When a C atom (in C3H7Cl2HfO; bonded to 3 H and C; one of 2 alike) of the adsorbed product of the step O-HfCl3* + iPrOH → O-HfCl2(OiPr)* + HCl (earlier: HfCl4 binds at O-H and loses Cl as HCl) on α-cristobalite SiO2(101) with 4.9 single silanols per nm² (coverage 0.61 per nm²) is calculated with r²SCAN ΔSCF on r²SCAN+rVV10 geometries (remark: not checked against measurements; the product may have lower forms), the C 1s BE shift relative to C bonded to 3 H and C in isolated gas-phase IPA, 2-atom average is -0.64 eV, the initial-state part of the C 1s shift (relative to C bonded to 3 H and C in gaseous iPrOH, a mean over 2 such atoms) is 0.27 eV and the final-state (screening) part of the C 1s shift (relative to C bonded to 3 H and C in gaseous iPrOH, a mean over 2 such atoms) is -0.91 eV.
When a C atom (bonded to 2 H, C and S) of intact adsorbed BuSH on bare m-HfO2(-111) surface (coverage 0.76 per nm²) is calculated with r²SCAN ΔSCF on r²SCAN+rVV10 geometries (remark: not checked against measurements), the core-level C 1s binding-energy shift (relative to C bonded to 2 H, C and S in gaseous BuSH) is -0.50 eV, the initial-state part of the C 1s shift (relative to C bonded to 2 H, C and S in gaseous BuSH) is 0.85 eV and the final-state (screening) part of the C 1s shift (relative to C bonded to 2 H, C and S in gaseous BuSH) is -1.35 eV.
We ran r²SCAN ΔSCF on r²SCAN+rVV10 geometries on a C atom (bonded to 2 H, N and C; one of 4 alike) of intact adsorbed Zr(NEtMe)4 on amorphous Al2O3 with 7.2 OH per nm² (coverage 0.45 per nm²) (remark: not checked against measurements; one small patch, and a learned potential made the glass; the surface is metastable, as it has a lower form; at best metastable, as a reacted form is lower; a bond of the surface opens) and found that its C 1s core-electron binding-energy shift referenced to the C with 2 H, N and C neighbours in gas-phase TEMAZr is -0.05 eV, its initial-state part of the C 1s shift (relative to C bonded to 2 H, N and C in gaseous Zr(NEtMe)4) is 0.68 eV and its final-state (screening) part of the C 1s shift (relative to C bonded to 2 H, N and C in gaseous Zr(NEtMe)4) is -0.73 eV.